r²SCAN+U gives NpCdPb₂O₆ (P2₁/c, no. 14) an average volume per atom of 15.3 A^3/atom. r²SCAN predicts that InCuZr₂ (P4/mmm, no. 123) has an average volume per atom of 19.5 A^3/atom. r²SCAN gives SnCuGd₃S₇ (P6₃, no. 173) an average volume per atom of 21.8 A^3/atom. r²SCAN predicts that Ga₃InCa (Pmn2₁, no. 31) has an average volume per atom of 22.1 A^3/atom. r²SCAN gives PuTlRb₂O₆ (I4/mmm, no. 139) an average volume per atom of 16.6 A^3/atom. r²SCAN gives Cu₂PtMg₄ (R3̄m, no. 166) an average volume per atom of 17.1 A^3/atom. r²SCAN predicts that Al₂AuPd₄Y (I4/mmm, no. 139) has an average volume per atom of 16.1 A^3/atom. r²SCAN predicts that Zr3Pd4Ge4 (Immm) has an average volume per atom of 17.0 A^3/atom.